Calculated properties

Pt₄YCa₃ (I4/mmm) was studied in r²SCAN, where its density of states within about 0.2 eV of the Fermi energy equals 0.300 states/eV per atom.
Within BEEF-vdW, Mn4AgC2As (P-6m2) (remark: doubtful) is found to have a density of states within about 0.2 eV of the Fermi energy of 0.471 states/eV per atom.
Within DFT-LDA, IrCu4Al2 (R-3m) is found to have a density of states within about 0.2 eV of the Fermi energy of 0.351 states/eV per atom.
Within HSE, CuBa₂O₂F₂ (I4/mmm) (at 4 GPa) is found to have a density of states within about 0.2 eV of the Fermi energy of 0.078 states/eV per atom.